| formula | space group | system | functional | remark | result |
|---|---|---|---|---|---|
| 3R-CaSi2 | R-3m | (11-20) surface, 3.8 Å film | DFT-r2SCAN | - | density of states within about 0.2 eV of the Fermi energy 0.342 states/eV per atom |
| HfNbSe4 | P2/m | sheet, 1 layer | PBE+D3(BJ) | doubtful | density of states within about 0.2 eV of the Fermi energy 0.463 states/eV per atom |
| HfTiSi2 | Pmn21 | - | revPBE | - | density of states within about 0.2 eV of the Fermi energy 0.276 states/eV per atom |
| V3GeN (110) | Cmcm, orthorhombic | film thickness 11.5 Å | DFT-PBEsol | - | density of states within about 0.2 eV of the Fermi energy 0.830 states/eV per atom |
| LiBeIrCu | F-43m | - | DFT-PBEsol | doubtful | density of states within about 0.2 eV of the Fermi energy 0.222 states/eV per atom |
| B2 ruthenium aluminide | - | - | DFT-PBEsol | - | density of states within about 0.2 eV of the Fermi energy 0.779 states/eV per atom; mean Fermi speed 5.667 10⁵ m/s |
| beta-molybdenum monoboride | - | - | DFT (LDA) | - | density of states within about 0.2 eV of the Fermi energy 0.438 states/eV per atom; mean Fermi speed 5.951 10⁵ m/s |
| TiNbGe4 | F222 | (110) surface, 4.3 Å film | DFT-PBEsol | - | density of states within about 0.2 eV of the Fermi energy 0.544 states/eV per atom |
| Ti2SiGe (100) | C2/m, monoclinic | film thickness 4.3 Å | DFT-PBEsol | - | density of states within about 0.2 eV of the Fermi energy 0.566 states/eV per atom |
| CdI2-type FeBr2 | P-3m1 | sheet, 2 layers | RPBE | - | density of states within about 0.2 eV of the Fermi energy 0.858 states/eV per atom; spin polarization around the Fermi energy -100 %; maximum local spin moment 3.402 μB |
| Bi2Te3-type In2Te3 | R-3m | - | DFT-PBEsol | - | density of states within about 0.2 eV of the Fermi energy 0.306 states/eV per atom |
| NbSSe | R3m, rhombohedral | nanosheet, thickness of 4 layers | MS2 | - | density of states within about 0.2 eV of the Fermi energy 0.869 states/eV per atom |
| MoGeSi (110) | I4mm, tetragonal | film thickness 11.6 Å | DFT-r2SCAN | - | density of states within about 0.2 eV of the Fermi energy 0.436 states/eV per atom |
| NaFeAs | P4/nmm | - | DFT-PBEsol | - | density of states within about 0.2 eV of the Fermi energy 0.510 states/eV per atom |
| Ce2Cu3Zn | Cm | (010) surface, 8.8 Å film | DFT-PBEsol | - | density of states within about 0.2 eV of the Fermi energy 2.091 states/eV per atom |
| TiMoSi4 (110) | F222, orthorhombic | film thickness 8.1 Å | DFT-PBEsol | - | density of states within about 0.2 eV of the Fermi energy 0.515 states/eV per atom |